SrKCsI4 in Imma by r2SCAN => magnetic moment per atom 0.00 μB per atom
Ti3NbSb4 in P-3m1 by r2SCAN => magnetic moment per atom 0.00 μB per atom